Computed values

r²SCAN run on BeZnI₄ (space group No. 23), Cu_Zn, site fraction 1/8 finished: total spin moment per cell = 1 μB, largest local spin magnetic moment μ_spin = 0.388 μB
r²SCAN run on HfAsO₄F (space group No. 12), V_F×, supercell of 28 atoms finished: total spin moment per cell = 1 μB, largest local spin magnetic moment μ_spin = 0.184 μB
rVV10 run on MnGeCl₄ (space group No. 12), Cl_Ge×, supercell of 36 atoms (remark: doubtful: the cell isn't fully relaxed) finished: total spin moment per cell = 27 μB, largest local spin magnetic moment μ_spin = 4.441 μB
r²SCAN+rVV10 run on β-CuCNS (space group P6_3mc, hexagonal), substitutional B impurity at the Cu site, 1 out of 8 finished: total spin moment per cell = 2 μB, largest local spin magnetic moment μ_spin = 0.202 μB
PBEsol run on Rb₂H₂SeO₂Cl₄ (space group No. 36), N_O (3-fold site), site fraction 1/8 finished: total spin moment per cell = 0.993 μB
r²SCAN+D3(BJ) run on palmierite-type Ba₃Nb₂O₈, Hf_Ba (4-fold site), site fraction 1/6 finished: total spin moment per cell = 2 μB, largest local spin magnetic moment μ_spin = 0.737 μB
r²SCAN run on rutile GeO₂, W_Ge, site fraction 1/16 finished: total spin moment per cell = 1.926 μB
LDA run on K₃CaHP₂O₈ (space group No. 12), V_Ca×, supercell of 60 atoms finished: total spin moment per cell = 1.998 μB, largest local spin magnetic moment μ_spin = 0.174 μB
r²SCAN run on K₂Sb₂SeTe₃ (space group No. 1), Bi_Te (site 2 of 3), site fraction 1/12 finished: total spin moment per cell = 1 μB, largest local spin magnetic moment μ_spin = 0.413 μB
PBEsol run on Sr₆PdNi (space group No. 163), Pt_Pd, site fraction 1/4 (remark: doubtful) finished: total spin moment per cell = 0.468 μB, largest local spin magnetic moment μ_spin = 0.008 μB
SOGGA run on BaNiO₃ (space group No. 186), Be_Ni, site fraction 1/6 finished: total spin moment per cell = 1.997 μB, largest local spin magnetic moment μ_spin = 0.303 μB
rev-vdW-DF2 run on ScOF (space group No. 92), Cl_O, 12.5% Cl doping finished: total spin moment per cell = 1 μB, largest local spin magnetic moment μ_spin = 0.329 μB
rVV10 run on CoN₂O₂I (space group No. 62), V_N× (site 2 of 2), supercell of 48 atoms finished: total spin moment per cell = 1 μB, largest local spin magnetic moment μ_spin = 0.732 μB
r²SCAN run on monoclinic Cu₂SiS₃, Fe_Si, site fraction 1/6 finished: total spin moment per cell = 4 μB, largest local spin magnetic moment μ_spin = 3.445 μB
LDA run on huanzalaite (MgWO₄), In_W, site fraction 1/4 finished: total spin moment per cell = 3 μB, largest local spin magnetic moment μ_spin = 0.573 μB
PBEsol run on MgZn₃O₄ (space group No. 11), N_O (next to 3 Mg and 3 Zn), site fraction 1/16 finished: total spin moment per cell = 1 μB, largest local spin magnetic moment μ_spin = 0.391 μB
HSE06 run on Ba5Nb4O15 (space group P-3m1), Mn substituting for Nb (3-fold site), 1 in 4 finished: total spin moment per cell = 2 μB
PBEsol run on CsClF₂ (space group No. 166), S_Cl, site fraction 1/8 finished: total spin moment per cell = 1 μB, largest local spin magnetic moment μ_spin = 0.370 μB
M05 run on Ga6NP3As2 (space group Pm), neutral As vacancy (site 1 of 2), 24-atom cell (remark: doubtful) finished: total spin moment per cell = 0.000 μB, largest local spin magnetic moment μ_spin = 0.000 μB
r²SCAN run on Cs₂SnCl₆ (space group No. 164), V_Cl×, supercell of 27 atoms finished: total spin moment per cell = 1 μB, largest local spin magnetic moment μ_spin = 0.241 μB
LDA run on In₃PAs₂ (space group No. 8), V_In× (site 5 of 6), supercell of 36 atoms (remark: doubtful: the moment doesn't fit the electron count, so bands are partly filled on this k-mesh) finished: total spin moment per cell = 1.174 μB, largest local spin magnetic moment μ_spin = 0.335 μB
optB86b-vdW run on Ga₂GeO₅ (space group No. 58), P_O (site 2 of 4), site fraction 1/20 finished: total spin moment per cell = 1 μB, largest local spin magnetic moment μ_spin = 0.313 μB
r²SCAN run on SrBi₂S₄ (space group No. 63), As_S (next to 4 Bi), site fraction 1/16 finished: total spin moment per cell = 1 μB
vdW-DF2 run on SiO2 (space group C2/m), Br substituting for O (site 4 of 8), 1 in 24 finished: total spin moment per cell = 1.001 μB, largest local spin magnetic moment μ_spin = 0.254 μB